Calculated properties

Q: What does PBEsol give for the point defect Co_Fe (site 1 of 2) in α-FeMoO4 (1 of 4 replaced)?
A: The N(E) within ~0.4 eV of EF is 0.367 states/eV per atom, the spin polarization ratio near the Fermi energy is -97.58 %, the net spin magnetic moment per cell is 15 Bohr magnetons and the largest atomic spin magnetic moment is 3.458 Bohr magnetons.

Q: What does HSE06 give for CaBi2O4(110) surface (C2/m) (13.3 Å thick)?
A: The avg. NN distance rNN is 2.118 angstrom, the geometric slab thickness excluding atomic radii is 12.15 angstrom and the smallest interatomic separation is 2.013 angstrom.

Q: What does DD-r2SCANH give for the point defect Hg_Zn in BaZn2Si2O7 (Cmcm) (with 12.5% mercury)?
A: The computed maximum gap around the Fermi energy is 6.526 eV and the computed energy gap between occupied and unoccupied states is 6.526 eV.

Q: What does HSE06 give for the point defect Si_C in BaCF (C2/m) (1 of 8 replaced)?
A: The computed maximum gap around the Fermi energy is 3.603 eV and the computed energy gap between occupied and unoccupied states is 3.603 eV.

Q: What does r2SCAN+SOC give for W8Ge2GaSi13 (Imm2) (two widely spaced dopants) (remark: doubtful: it includes the strain energy of another functional's geometry)?
A: The pairwise interaction energy ΔE_int (positive = repulsive) is 0.276 eV.

Q: What does r2SCAN+SOC give for a neutral Au vacancy (next to 3 In and 6 Sc) in ScAuIn (P-62m) (27-atom cell)?
A: The N(E) within ~0.4 eV of EF is 0.396 states/eV per atom.

Task: estimate the LDA result for the point defect V_Sc⁰ (site 4 of 5) in YSc5InN7 (Cm) (28-site supercell) (remark: doubtful).
Answer: net spin magnetic moment per cell 0.000 Bohr magnetons and largest atomic spin magnetic moment 0.000 Bohr magnetons

Q: What does PBEsol give for the point defect V_Cu⁰ in FeAg2CuO4 (P2/m) (32-site supercell)?
A: The N(E) within ~0.4 eV of EF is 0.461 states/eV per atom, the spin polarization ratio near the Fermi energy is -46.35 %, the net spin magnetic moment per cell is 6.971 Bohr magnetons and the largest atomic spin magnetic moment is 1.608 Bohr magnetons.